First-principles data

Task: estimate the r²SCAN result for As on the Si site at the (131) twin boundary in C54 TiSi2 (Si-site substitution at a distance of 3.3 Å from the boundary plane, 0.73 nm² per solute atom, lattice parameters ordered a < b < c) (remark: not checked against measurements).
Answer: segregation energy from a substitutional site in bulk TiSi2 (negative if bound) 0.10 eV